Calculated properties

| Formula | Space group | System | Method | Remark | Result |
|---|---|---|---|---|---|
| HgZn₄BeTe₆ | Cm, monoclinic | - | r2SCAN+rVV10 | - | volume per atom 28.0 Å³ per atom |
| Sr₂Sc₂O₅(40-1) | C2/m, monoclinic | - | DFT (r2SCAN) | perhaps lowered by a distortion | surface energy γ 0.92 J/m² |
| CdBe₃Se₄ | Pna2₁, orthorhombic | - | r2SCAN+rVV10 | - | K0 73 GPa |
| ZrFe4Al8 | I4/mmm | - | DFT (r2SCAN) | - | modulus of rigidity 95 GPa; Young's modulus E 228 GPa |
| ordered Mg₀.₅Hg₀.₅S | I-42d, tetragonal | Cu at an interstitial site | DFT (r2SCAN) | - | ΔV on adding one Cu atom 22.9 Å3; change in total magnetic moment of the cell on adding one Cu atom 0.00 Bohr magnetons |
| Mg₂MoO₅(201) | C2/m, monoclinic | - | DFT (r2SCAN) | - | surface energy γ 0.56 J/m² |
| CsAlTaSi₂N₅ | P3m1, trigonal | - | r2SCAN+rVV10 | - | volume per atom 20.8 Å³ per atom |
| Ba₈Sr₈Ca₇GdMo₈O₄₇N | P1, triclinic | - | hybrid DFT (HSE06) | - | calculated bandgap 3.06 eV |
| SbAsPCl₁₃ | Cmc2₁, orthorhombic | - | r2SCAN+rVV10 | - | magnetic moment per atom 0.00 μ_B/atom |
| Ba₂CrS₄(001) | Pnma, orthorhombic | slab: large | the study of adsorption in HSE06+D4 (starting from r2SCAN's structures) | - | HSE06-D4 Ead of H -0.14 eV |
| Ba₇CuFe₈As₁₆O₄₄ | P1, triclinic | - | r2SCAN+U | - | formation energy -1.87 eV per atom |
| SrHg₂In(110) | Fm-3m, cubic | - | RPBE | relaxed again to a volume 14% larger than its try's | RPBE adsorption energy of CO -0.28 eV |
| Ni₄Zn₂AlGe | I4/mmm, tetragonal | - | DFT (r2SCAN) | - | modulus of rigidity 47 GPa; Young's modulus E 129 GPa |
| Cu₂HgSnTe₄ | Pnma, orthorhombic | - | r2SCAN+rVV10 | - | formation energy -0.13 eV per atom |
| NaZr₂N₃ | Immm, orthorhombic | - | DFT (r2SCAN) | - | ion-clamped dielectric constant (r²SCAN) 8.80 |
| Ti₂Ta₅Mo₂Hg₂B₁₆ | R-3m, rhombohedral | - | DFT (r2SCAN) | - | volume per atom 10.1 Å³ per atom |